DFT results

| formula | symmetry | method | lightness (L*) | a* coordinate in CIELAB color space | colour coordinate b* | chroma (C*ab) |
|---|---|---|---|---|---|---|
| tetragonal PdCuAu6 | P4/mmm | r²SCAN | 80 | 4 | 6 | 7 |
| tetragonal Ca3YAg4 | P4/mmm | r²SCAN | 80 | 1 | 11 | 12 |
| monoclinic La6YIn2 | C2/m | r²SCAN | 86 | -1 | 1 | 1 |
| hexagonal SrCu2Ga3 | P6/mmm | r²SCAN | 82 | 4 | 3 | 5 |
| tetragonal Zr4AlSn | I422 | r²SCAN | 77 | 0.00 | 0.00 | 1 |
| tetragonal MgTa3Ru4 | I4/mmm | r²SCAN | 79 | 0.00 | -2 | 2 |
| tetragonal Zr3Te2 | I4/mmm | r2SCAN+rVV10 | 69 | -2 | -4 | 5 |
| orthorhombic Sc2ZrNi4Ge4 | Immm | r²SCAN | 76 | -2 | 4 | 5 |
| Zr4SbAsP2 | P-6m2 | r²SCAN | 74 | -1 | 2 | 2 |
| YAuGe | P63mc | r²SCAN | 84 | -4 | 5 | 6 |
| hexagonal CeNi5 | P6/mmm | r²SCAN | 84 | -1 | 2 | 2 |
| Hf4GeAs3 | P-3m1 | r²SCAN | 72 | 4 | 6 | 7 |
| tetragonal HfNbAu | P4/nmm | r²SCAN | 76 | -1 | -2 | 3 |
| tetragonal Li2TiTaIr2Ga2 | P-4m2 | r²SCAN | 78 | -1 | -3 | 3 |
| hexagonal BaPt4Al6 | P-6m2 | r²SCAN | 80 | 1 | 6 | 6 |
| tetragonal Ni4CuZn5 | P4/mmm | r²SCAN | 81 | -1 | 16 | 16 |